Calculated properties

NbRh (P2/m, no. 10), Pt replacing Rh (site 2 of 2), on 1 of 12 sublattice sites; r2SCAN+SOC; near-Fermi-level density of states (DOS, window half-width ≈ 0.4 eV) 0.899 states/eV per atom
IrRh (Pmmn), neutral Ir vacancy, 32-atom cell; PBEsol; near-Fermi-level density of states (DOS, window half-width ≈ 0.4 eV) 1.118 states/eV per atom
Ti2Bi (I4/mmm), Pb substituting for Bi, 1 in 10; MS1; near-Fermi-level density of states (DOS, window half-width ≈ 0.4 eV) 1.126 states/eV per atom
D022 Al3Ta; AM05; near-Fermi-level density of states (DOS, window half-width ≈ 0.4 eV) 0.187 states/eV per atom
Hf2NbS3Te3 (P3m1, no. 156), Ta replacing Nb, on 1 of 4 sublattice sites; OFR2; near-Fermi-level density of states (DOS, window half-width ≈ 0.4 eV) 0.418 states/eV per atom
InNi6Sn (P-6m2, no. 187), neutral vacancy on the Ni sublattice (site 2 of 2), 24-atom host supercell; mTASK; near-Fermi-level density of states (DOS, window half-width ≈ 0.4 eV) 0.919 states/eV per atom
SnGe3 (R-3m), Al substituting for Ge (site 3 of 3), 4.17% Al; PBEsol; near-Fermi-level density of states (DOS, window half-width ≈ 0.4 eV) 0.132 states/eV per atom
Ba5LiNb4O15 (R-3m, no. 166), neutral vacancy on the Ba sublattice (site 1 of 3), 25-atom host supercell; TM; near-Fermi-level density of states (DOS, window half-width ≈ 0.4 eV) 0.423 states/eV per atom